Simulation summary

Compound  Space group  Case  Theory  Remark  Result
NiB4  R-3m  -  r2SCAN  -  DOS within ~0.2 eV of EF 0.159 states/eV per atom
TiHf4C2N3  Immm  sulfur replacing carbon (S_C), 1/6 substitution  PBEsol  -  DOS within ~0.4 eV of EF 0.326 states/eV per atom
CaF2-type NiSi2  -  iridium replacing silicon (Ir_Si), 1/16 substitution  LDA (VWN)  -  DOS within ~0.4 eV of EF 0.332 states/eV per atom
AgY3Ca3S8  R-3m  neutral sulfur-site vacancy (V_S) (6-fold site), 30-atom supercell, referenced to the pure elements  HSE06  -  E_f 5.0 eV
FeNa6S4  P6_3mc  bismuth replacing iron (Bi_Fe), 1/4 substitution  SOGGA  -  DOS within ~0.4 eV of EF 0.271 states/eV per atom; degree of spin polarisation around EF -85.92 %; net μ_spin per cell 11.02 Bohr magnetons; maximum atom-resolved spin moment 3.059 Bohr magnetons
Ga2Te5  I4/m  ruthenium replacing gallium (Ru_Ga), 1/8 substitution  r2SCAN  -  energy of substitution 2.3 eV
Sn4Co  Ccce  -  HSE06  doubtful: it includes the strain energy of another functional's geometry  formation energy from the elements 0.1 eV/atom
IrSc2  Fd-3m  -  LDA  -  DOS within ~0.4 eV of EF 0.814 states/eV per atom
FeRuCrGe  R3m  neutral ruthenium-on-chromium antisite (Ru_Cr), supercell size: 32 atoms  r2SCAN  doubtful: the moment doesn't fit the electron count, so bands are partly filled on this k-mesh  net μ_spin per cell 2.222 Bohr magnetons; maximum atom-resolved spin moment 2.421 Bohr magnetons
MgLa2Co2  C2/m  (100) surface, 8.7 Å film  r2SCAN  -  vacuum work function 2.8 eV
Ga8Se3S5  Cm  -  BLYP+D3(BJ)  doubtful: it includes the strain energy of another functional's geometry  formation energy from the elements -0.7 eV/atom
(0 1 0) CdPb4S5 surface  Immm  11.7-Å-thick slab  r2SCAN  -  calculated band gap 1.5 eV
(1 1 0) ZrCuTlSe3 surface  Cmcm  7.4-Å-thick slab  HSE06  -  average nearest-neighbour interatomic distance 2.534 Å; distance between the top and bottom atomic planes of the slab 6.328 Å; shortest interatomic distance d_min 2.326 Å
Ag5Ni3  Cmmm  -  PBEsol+DMFT  -  largest lasting magnetic moment of any d shell in the paramagnetic regime 0.527 Bohr magnetons; maximum instantaneous local moment of a d shell 1.006 Bohr magnetons; quasiparticle mass enhancement 1/Z 2.818
LaOH  F-43m  (110) surface, 6.0 Å film  HSE06  -  surface energy γ 0.8 J m-2
RhTa  Pmma  zirconium replacing tantalum (Zr_Ta) (site 1 of 2), 1/12 substitution  PET-OMAD-S (machine-learned potential)  -  energy of substitution -0.3 eV
post-titanite CaGe2O5  -  indium replacing germanium (In_Ge) (6-fold site), 1/8 substitution  PBEsol+D3(BJ)  -  net μ_spin per cell 1 Bohr magnetons; maximum atom-resolved spin moment 0.131 Bohr magnetons
Al3InAs2Sb2  Cm  -  HSE06  -  volume per atom 27 Å^3/atom
PtTi3Si4  Pm  neutral titanium-site vacancy (V_Ti) (site 2 of 3), 32-atom supercell, referenced to the pure elements  vdW-DF  doubtful: it includes the strain energy of another functional's geometry  E_f 1.4 eV
(11-20) PdCoSi4 surface  R-3m  3.9-Å-thick slab  r2SCAN  -  average nearest-neighbour interatomic distance 2.329 Å; distance between the top and bottom atomic planes of the slab 2.270 Å; shortest interatomic distance d_min 2.256 Å
VMnFeAl  F-43m  Ge substituting for Al, 1 in 8  PBEsol  -  DOS within ~0.4 eV of EF 0.786 states/eV per atom; degree of spin polarisation around EF -49.85 %; net μ_spin per cell 6.536 Bohr magnetons; maximum atom-resolved spin moment 0.711 Bohr magnetons
WV5Ta4C5  P3m1  -  PBEsol+SOC  -  DOS within ~0.4 eV of EF 0.479 states/eV per atom
SnPb7S2Se4Te2  I4/mmm  -  PET-MAD-S 1.6 (machine-learned potential)  -  volume per atom 30 Å^3/atom
Pd2LaMg2  I4/mmm  cerium replacing lanthanum (Ce_La), 1/5 substitution  MACE-MPA-0 (machine-learned potential)  -  energy of substitution 0.5 eV